r2SCAN+rVV10 gives the etch step (*Ge)2(*SiH)GeH + Cl2(g) → (*Ge)2GeHCl + *SiHCl (Cl2 breaking the Ge-Si dimer bond) on Si0.5Ge0.5(100)-2×1 capped with one H per dimer atom (1.22 nm² cell) (remark: one random arrangement of the alloy) a new Ge–Cl bond length in the product of 2.18 Å and a new Si–Cl bond length in the product of 2.06 Å.